Crystal  Method  Remark  Rate per path of hopping along the step's foot (25 °C) [s⁻¹]  Rate per path of hopping along the step's foot (100 °C) [s⁻¹]  Rate per path of hopping along the step's foot (250 °C) [s⁻¹]  Rate per path of hopping along the step's foot (400 °C) [s⁻¹]
a single W adatom at a close-packed step of Rh(100)  transition-state theory on PBEsol  the same calculation in r2SCAN+rVV10 missed its lab check on barriers; the adatom is metastable, as it's lower once it enters or rearranges the surface  4.3e-06  0.017  220  42000
Nb/Au(100), single adatom at a close-packed step  transition-state theory on PBEsol  the same calculation in r2SCAN+rVV10 missed its lab check on barriers; the adatom is metastable, as it's lower once it enters or rearranges the surface; the prefactor is assumed, and may be tenfold off  21000  1.3e+06  1.6e+08  2.5e+09
single Al adatom at an A-type step on Al(111) with 50% W in the edge row, at every other site  transition-state theory on r2SCAN+rVV10 with PBEsol's prefactor  this method missed its lab check on barriers; the search for paths was incomplete; the adatom is metastable, as it's lower once it enters or rearranges the surface; probably depends on the cell's size; the slab's magnetism may be an artefact; the added element's arrangement is assumed  4.9e-05  0.13  1100  170000
a single Sb adatom at a close-packed step of fcc Co(100)  transition-state theory on RPBE  the same calculation in r2SCAN+rVV10 missed its lab check on barriers  1.5e+07  1.6e+08  2.5e+09  1.1e+10
a single Mg adatom at a close-packed step of Ni(100)  transition-state theory on r2SCAN+rVV10 with RPBE's prefactor  this method missed its lab check on barriers  2.2e+08  1.5e+09  1.4e+10  4.8e+10